First-principles data

## pristine MgO(100), surface Mg atom (bonded to 5 O, and to F of the adsorbate; 2.2 Å below the adsorbate-free surface's top heavy atom) beside reacted F2 (split into 2 × F (on Mg)), coverage 0.71 per nm²
PBEsol ΔSCF on r2SCAN+rVV10 geometries results
remark: its lab check passed, but had no case like this; its calibration, in a metal, may not carry over; other products may be lower
core-level Mg 2p3/2 binding energy (from the vacuum level of the adsorbate-free surface, calibrated to one measured line): 53.13 eV